At the PBE0 level, sperrylite (PtAs₂) (on the r2SCAN structure) shows a computed band gap of 1.13 eV. In experiments on it, the band gap is 0.8 eV (thermal gap).